First-principles data

## amorphous InGaZnO4, Zn atom (bonded to 4 O; 3.41 Å from the defect) at an O vacancy holding two H (charge 0; as two H on metals; the missing O was bonded to 2 In, 1 Ga and 1 Zn; nearest metals Ga at 2.1 Å, In at 2.2 Å, Zn at 2.3 Å, In at 2.5 Å and Zn at 3.2 Å)
LAK on r²SCAN geometries results
remark: such values missed their lab check; a learned potential made the glass; the sign means little, as η is near 1
⁶⁷Zn quadrupolar coupling constant C_Q: -22.7 MHz